r²SCAN predicts that C-site S at the C-core 90° partial (Shockley type, basal plane) in hexagonal SiC in #186 (4H polytype, Burgers vector 1/3⟨1-100⟩, line along ⟨11-20⟩, glide plane (0001), core structure: glide set, with the double-period reconstruction, one defect per 12.3 Å of line) has a shortest interatomic distance from S in the bulk crystal (charge state +2) of 2.18 Å and a q_Löwdin(S), bulk, defect charge +2 of 0.00 e.